Calculated properties

## MnP-type NiSi(010) / 4 atomic planes of bcc Ta(110) / bcc W(110) junction, bottom-to-top order, 3:11:12 commensurate interface supercell (surface cells per layer), max. strain 0.9%, layer-to-layer twist of close-packed rows 7°, then 29°
LAK + Landauer transport results
remark: the same calculation in r2SCAN missed its lab check on sharp joins of pure metals; an idealized interface; a lower structure may exist
area-specific resistance: 3.66 fΩ m²
mean electron reflectivity (incidence from the lower NiSi): 65.6 %
R̄ (incident from top W): 73.4 %
area-normalized Landauer conductance: 0.1896 ×10¹⁵ S/m²

## an isolated pair of neutral Ru and Cd atoms, lowest electronic state found
scalar-relativistic r2SCAN results
E$_{HOMO}$ at R = 0.8 Å: -5.04 eV
E$_{HOMO}$ at R = 0.9 Å: -5.05 eV
E$_{HOMO}$ at R = 1 Å: -4.91 eV
E$_{HOMO}$ at R = 1.1 Å: -4.80 eV
E$_{HOMO}$ at R = 1.2 Å: -4.21 eV
E$_{HOMO}$ at R = 1.3 Å: -4.06 eV

## bare α-Al$_2$O$_3$(0001) slab, ordered monolayer of the carboxylic acid C13H23F3O2 (R-COOH → RCOO* + H*, R = 12,12,12-trifluorododecyl, H* on a surface anion), Γ = 3.83 molecules nm⁻², 3/cell
BEEF-vdW on rev-vdW-DF2 geometries results
remark: not checked against measurements; includes a rearrangement of the surface; a surface atom has sunk, which raises the work function, and another form may be as low
ΔE$_{rxn}$ per molecule (vs uncoated surface + gas, negative if favourable): -3.05 eV

## gaseous TeF5, name: tellurium pentafluoride
B2GP-PLYP-D3(BJ)//ωB97X-D3(BJ) results
adiabatic electron affinity (AEA): 5.29 eV

## Si, C–H defect pair ($\mathrm{C_{i}}$–$\mathrm{H_{i}}$), charge -1, C1 symmetry, local vibrational mode: the 5th highest of 6
r²SCAN results
mode frequency (harmonic): 693 cm^-1
harmonic frequency with ¹³C substituted for ¹²C at the defect C atom: 674 cm^-1
ω$_{harm}$ (²⁸Si → ³⁰Si at one Si 1.88 Å from defect C): 689 cm^-1

## bare (110) face of RuAl, surface Ru atom (bonded to 6 Al and 4 Ru, and to O of the adsorbate; level with the adsorbate-free surface's top heavy atom; one of 4 alike) beside reacted H2O2 (split into 2 × OH (on Al and Ru)), adsorbed at an areal density of 1.00/nm²
PBEsol ΔSCF on r2SCAN+rVV10 geometries results
remark: its lab check passed, but had no case like this; other products may be lower
Ru 3d5/2 relative binding energy (substrate line set to zero): -0.02 eV

## β-SiC, vanadium atom occupying a Si lattice site
DD-RSH-CAM results
remark: less sure for a partly filled d or f shell; a lower state may be missing; this method missed its lab check
(+1/0) level relative to the valence band maximum: 1.10 eV
(+1/0) level's depth below the conduction band minimum: 1.34 eV
(0/-1) level relative to the valence band maximum: 1.91 eV
(0/-1) level's depth below the conduction band minimum: 0.53 eV

## gaseous PbO⁻, doublet, anion of: lead monoxide
ωB97X-D3(BJ) results
Hirshfeld partial charge on lead: -0.34 e
Hirshfeld partial charge on oxygen: -0.66 e
Hirshfeld ρ$_s$(Pb): 0.84
Hirshfeld ρ$_s$(O): 0.16

## Gd-doped m-HfO$_2$ (P21/c), 12.5 cat% Gd, with 3.12% compensating O vacancies, in-plane lattice fixed to the polar phase's (111) plane at +2% biaxial strain, most stable orientation of this phase, one Hf$_{28}$Gd$_4$O$_{62}$ special quasirandom structure
r²SCAN results
remark: not checked against measurements
shortest axis of the pseudocubic unit cell: 5.023 Å
middle pseudocubic lattice parameter: 5.170 Å
pseudocubic long-axis length: 5.335 Å

## gas-phase dissociative ionization e⁻ + Si(nBu)Cl3 → Si(nBu)Cl2⁺ + Cl + 2 e⁻
PBE0-D3(BJ)//ωB97X-D3(BJ) results
remark: not checked against measurements
thermochemical onset at 0 K: 11.45 eV

## amorphous In-Ga-Zn-O (In:Ga:Zn = 10:1:1), In atom (with a share of the trapped electrons; neighbours O at 2.15, 2.21, 2.24, 2.27 and 2.42 Å; nearest metal In at 3.20 Å; 1.81 Å from the defect) at an O vacancy (charge 0; the missing O was bonded to 3 In; nearest metals In at 1.8 Å, In at 1.8 Å, In at 3.0 Å, In at 3.2 Å and In at 3.5 Å)
r2SCAN ΔSCF results
remark: not checked against measurements; a learned potential made the glass
In 3d binding energy relative to the average for indium in the defect-free film: -0.24 eV

## OH-terminated amorphous TiO$_2$ (4.1 OH nm⁻²), tetrakis(dimethylamido)hafnium adsorbed on a full inhibitor layer of trimethoxy(propyl)silane (bound by Si(nPr)(OMe)3 + H* → SiC5H13O2* + CH4O; 2.0 per nm²), lateral cell area: 1.46 nm²
r2SCAN+rVV10 results
remark: not checked against measurements; one patch of a glass that a learned potential made
non-dissociative adsorption energy (negative if bound): -0.89 eV

## In-doped Σ11 (332)[1$\bar{1}$0] symmetric tilt grain boundary in bcc Mo, solute coverage of one atom per 0.93 nm²
r²SCAN results
remark: only its sign was checked against measurements
Rice-Wang change in work of separation per solute atom, solute left in its as-cleaved position (negative if embrittling): -1.13 eV
ΔW$_{sep}$ (solute at its as-cleaved surface site): -0.19 J m⁻²

## gas-phase abstraction Ru(Me-amd)2(CO)2 + H → Ru(CH3NC(CH2)NCH3)(Me-amd)(CO)2 + H2, Me-amd: N,N'-dimethylacetamidinate
transition-state theory with Eckart tunneling on ωB97M-V//ωB97X-D3(BJ) results
remark: not checked against measurements
high-pressure-limit log₁₀(reaction efficiency per collision) at 100 °C: -6.9
high-pressure-limit log₁₀(reaction efficiency per collision) at 200 °C: -6.1
high-pressure-limit log₁₀(reaction efficiency per collision) at 300 °C: -5.5
high-pressure-limit log₁₀(reaction efficiency per collision) at 400 °C: -5.1

## reaction Si$_2$H$_6$* + F* → SiH$_3$SiH$_2$* + HF* on Ru/Si-terminated CsCl-type RuSi(110)
rev-vdW-DF2 results
breaking Si-H bond distance at the TS: 2.28 Å
H-F bond length in the transition state (forming bond): 1.41 Å
absolute value of the transition-state imaginary frequency, frozen slab: 905 cm^-1
Bader charge on the adsorbate in the transition state (net): 0.03 e
ZPVE correction to the forward barrier height: -0.10 eV

## bcc W(110) / 1 atomic plane of hcp Ti(0001) / bcc W(110) junction, stack given from the bottom up, 15/14/15 in-plane cell matching, maximum strain 1.3%, parallel close-packed rows
PBEsol + Landauer transport results
remark: the same calculation in r2SCAN missed its lab check on sharp joins of pure metals; an idealized interface; a layer is distorted or partly rebuilt; its magnetic state is unsure
spin-resolved specific resistance (spin up): 2.09 fΩ m²
spin-down resistance-area product: 2.09 fΩ m²

## symmetric cleavage of gas-phase HSCH$_2$CH$_2$SH to give CH$_2$SH + CH$_2$SH, parent molecule: 1,2-ethanedithiol
CCSD(T)//ωB97X-D3(BJ) results
remark: not checked against measurements
0 K bond dissociation energy: 3.30 eV

## a-SiO$_2$ with F coverage of 4.1 nm⁻², surface F atom (bonded to Si, and to Al of the adsorbate; 0.5 Å below the adsorbate-free surface's top heavy atom) beside reacted AlMe3 (split into C2H6Al (on F and O) and CH3 (on Si)), adsorbed at an areal density of 0.69/nm²
r2SCAN on r2SCAN+rVV10 geometries results
remark: one small patch, and a learned potential made the glass; the surface is metastable, as it has a lower form; other products may be lower
net Bader charge of the fluorine atom in the ground state: -0.87 e
F Bader charge (core-hole state, incl. hole charge): -0.06 e

## the product complex of the gas-phase ligand exchange TaI5 + Al(C2H5)3 → Ta(C2H5)I4 + Al(C2H5)2I, singlet
ωB97X-D3(BJ) results
Al–I distance (bond formed in the reaction): 2.63 Å
Mayer bond order of the Al–I bond formed in the reaction: 0.64

## the gas-phase protolysis Co(CH2CHCH2)(CO)3 + HCOOH → Co(HCOO)(CO)3 + CH3CHCH2
ωB97X-D3(BJ) results
Δ‡S at 298 K and 1 bar (singlet PES, referenced to separated reactants): -162.9 J/(mol K)
ZPE contribution to ΔH‡ relative to the separated reactants on the singlet surface: -12.4 kJ/mol

## amorphous In-Ga-Zn oxide (In:Ga:Zn = 2:1:3), H atom (neighbours Zn at 1.62 Å (which has 3 O), Zn at 1.71 Å (3 O); nearest O at 2.58 and 2.71 Å) at an O vacancy holding one H (charge 0; as H on metal; the missing O was bonded to 2 In and 2 Zn; nearest metals Zn at 1.9 Å, In at 2.0 Å, Zn at 2.0 Å, In at 2.5 Å and In at 3.5 Å)
r²SCAN results
remark: a learned potential made the glass; it may ionize in a larger cell; this form is never the stable one in HSE06
s-orbital spin population in the atom's PAW sphere: 0.018 electrons

## Lu2ReC2 [Pnma], r2SCAN structure, axes b < a < c
r2SCAN + SOC results
resistivity–mean free path product for transport along a, constant-λ approximation: 26.7 ×10⁻¹⁶ Ω m²
ρ₀λ product along b (constant mean free path approximation): 21.5 ×10⁻¹⁶ Ω m²
product of bulk resistivity and electron mean free path for current along c, with constant mean free path: 34.1 ×10⁻¹⁶ Ω m²
product of bulk resistivity and electron mean free path ρ$_{0λ}$ (constant λ, conductivity averaged over directions): 26.5 ×10⁻¹⁶ Ω m²

## InGaZnO$_4$ (amorphous), Zn atom (neighbours O at 1.95, 1.95, 1.98 and 2.00 Å; nearest metal Zn at 2.93 Å; 4.25 Å from the defect) at an O vacancy (charge +1; the missing O was bonded to 2 Ga and 2 Zn; nearest metals Ga at 1.6 Å, Zn at 1.9 Å, Zn at 2.4 Å, Ga at 2.4 Å and Zn at 3.5 Å)
LAK on r2SCAN geometries results
remark: not checked against measurements; a learned potential made the glass; the isotropic part lacks core polarization; this form is never the stable one in HSE06
⁶⁷Zn isotropic hyperfine parameter A$_{iso}$: 10.3 MHz
⁶⁷Zn hyperfine principal value (smallest in magnitude): 8.9 MHz
principal ⁶⁷Zn HFCC (middle in magnitude): 9.5 MHz
principal ⁶⁷Zn HFCC (largest in magnitude): 12.4 MHz

## Pca2₁ HfO$_2$ with an uncompensated oxygen-vacancy concentration of 3.12% of the O sublattice, Hf$_{32}$O$_{62}$ cell at its equilibrium lattice parameters
r²SCAN results
remark: not checked against measurements
mean static dielectric constant at fixed strain: 21.8
one third of the trace of the optical dielectric tensor: 5.05
static dielectric tensor component ε$_{11}$ at fixed strain, with 1 along the long axis a: 19.6
static relative permittivity ε$_r$ along the b axis at constant strain: 23.8
ε$_{cc}$(0) at fixed strain, c being the polar axis: 22.1

## freestanding HfO$_2$ membrane with (011) faces and 8 cation layers, derived from the polar oIII polymorph (Pca2_1), polar axis [001], positive face: F⁻ added, negative face: O → F, 1 each per 37 Å²
one-shot HSE06 on r2SCAN+rVV10 orbitals and geometries results
remark: not checked against measurements; rough, as the bare film leaves this phase
ΔE$_{rxn}$ per surface charge pair for bare slab + HF → modified slab + H$_2$O: -1.918 eV

## reaction Rh(C2H4)2(Cp)* → Rh(cyclo[CCHCHCHCH])(C2H4)2* + H* on Rh(111) precovered with 1.9 (Cp) per nm², simulation cell of 1.57 nm² in the surface plane
harmonic transition-state theory on rev-vdW-DF2 results
remark: this method missed its lab check on clean surfaces' barriers; may be too fast, as any rise to the separated fragments isn't counted
log10(k$_1$/s⁻¹), forward step, T = 200 °C: 9.7
log10(k$_1$/s⁻¹), forward step, T = 300 °C: 10.3
log10(k$_1$/s⁻¹), forward step, T = 400 °C: 10.8

## loss of H⁻ from the loosely bound C$_2$H$_3$Cl⁻ complex to give CHClCH in the gas phase, parent molecule: chloroethylene
ωB97M-V//ωB97X-D3(BJ) results
remark: not checked against measurements; the ion is at best metastable
E$_{diss}$ at 0 K: 3.89 eV

## thallium interstitial in hydrogenated silicon nitride glass (SiN:H), 20 at.% hydrogen, charge state q = 0, lowest-energy site per supercell, averaged over supercells
PBEsol on r2SCAN geometries results
remark: not checked against measurements; the glass is a bond-switching model; the guest binds to a flaw of the glass in some cells
formation energy in the Tl-rich limit (bulk Tl reference): 1.75 eV
E$_{sol}$ vs. isolated Tl atom: -0.63 eV

## isolated neutral Zn–Nb atom pair, head-on impact, CM-frame energies, lowest electronic state obtained
scalar-relativistic LDA results
remark: not checked against measurements
internuclear separation at closest approach for E = 1 eV: 1.972 Å
internuclear separation at closest approach for E = 3 eV: 1.825 Å
internuclear separation at closest approach for E = 10 eV: 1.586 Å
internuclear separation at closest approach for E = 30 eV: 1.330 Å
internuclear separation at closest approach for E = 100 eV: 1.055 Å
internuclear separation at closest approach for E = 300 eV: 0.820 Å

## Ga$_2$O$_3$ (amorphous), O atom (bonded to 3 Ga; 3.08 Å from the defect) at interstitial H (charge -1; as a hydroxyl; nearest metals Ga at 2.4 Å, Ga at 2.4 Å, Ga at 2.5 Å, Ga at 2.8 Å and Ga at 3.2 Å)
LAK on r2SCAN geometries results
remark: such values missed their lab check; a learned potential made the glass; metals trap two of the electrons, and in HSE06 such forms are almost never as stable as charge +1; includes a lasting rearrangement of the glass
¹⁷O quadrupole coupling constant (C_Q): 4.56 MHz

## HfMoSi [#62], structure optimized with r2SCAN, axes chosen so that c > a > b
r2SCAN + Boltzmann transport with a constant relaxation time results
remark: this method missed its lab check on Hall coefficients for a constant mean free path; a component's sign depends on the scattering that is assumed
low-field Hall coefficient R$_0$ for H ∥ a at T = 295 K: -1.81 ×10⁻¹⁰ m³/C
ordinary low-field Hall coefficient R$_H$ for B ∥ b at 295 K (negative for electrons): -6.82 ×10⁻¹⁰ m³/C
normal Hall coefficient at 295 K in a weak magnetic field parallel to c (negative for n-type conduction): 1.81 ×10⁻¹⁰ m³/C
295 K ordinary Hall coeff. (low field, avg. over directions, − for electrons, + for holes): -2.27 ×10⁻¹⁰ m³/C

## perovskite CaTiO3 with 1 Sc for Ti and 1 Nb for Ti in 8 formula units, lowest arrangement found, stress-free, space group P1, pseudocubic axes a ≤ b ≤ c
PBEsol on r2SCAN+rVV10 geometries results
remark: not checked against measurements
site-averaged aa component of the Nb Born effective charge tensor: 7.84 e
site-averaged b-axis Born effective charge of niobium: 7.88 e
mean Nb Born charge Z* parallel to the c axis: 6.86 e
site-averaged aa component of the Sc Born effective charge tensor: 4.97 e
site-averaged b-axis Born effective charge of scandium: 5.03 e
mean Sc Born charge Z* parallel to the c axis: 4.81 e